At the r²SCAN level, a neutral N vacancy in NaSr14B5N15 in P4/m (N-rich) shows a defect formation enthalpy ΔHf of 0.4 eV. At the r²SCAN level, a neutral O-site vacancy in CaMnSiO₅ in C2/c (O-rich) shows a defect formation enthalpy ΔHf of 2.7 eV. At the r2SCAN+U level, a neutral O vacancy in NaYMgWO6 in P21 (O-rich) shows a defect formation enthalpy ΔHf of 5.8 eV. At the r²SCAN level, a neutral O-site vacancy in K₂Os₂O₉ in P1̄ (O-rich) shows a defect formation enthalpy ΔHf of 0.5 eV. At the r²SCAN level, a neutral Bi-site vacancy in NaBiS₂ in I4₁/amd (Bi-rich) shows a defect formation enthalpy ΔHf of 3.1 eV. According to r²SCAN, a neutral Ga-site vacancy in La₃Bi₂Ga₃O₁₂ in P1 (Ga-rich) has a defect formation enthalpy ΔHf of 4.1 eV. According to PBE0, a neutral O-site vacancy in Li₂BeO₂ in I4̄2d (O-rich) has a defect formation enthalpy ΔHf of 7.2 eV. According to r2SCAN+rVV10, a neutral In-site vacancy in In₂Se₃ in Fddd (In-rich) has a defect formation enthalpy ΔHf of 3.4 eV.